Al1 Fe2 Hf2 in Cmmm
functional: r2SCAN
cell volume per atom: 16.6 Å³ per atom

Ba1 Bi4 Rh6 in P-6m2
functional: r2SCAN
mean atoms-in-molecules (AIM) basin volume for Ba: 24.0 Å³
mean atoms-in-molecules (AIM) basin volume for Rh: 19.2 Å³
mean atoms-in-molecules (AIM) basin volume for Bi: 21.3 Å³